Simulation summary

compound & system & method & remark & core-level C 1s binding energy (from the Fermi level, calibrated to one measured line) [eV] \\
\hline
bare Cu(111) slab & C atom (bonded to H and 2 C, and to Cu of the surface; one of 4 alike) of intact adsorbed CpH, coverage 1.14 per nm² & r2SCAN ΔSCF on r2SCAN+rVV10 geometries & its lab check passed, but had no case like this & 284.03 \\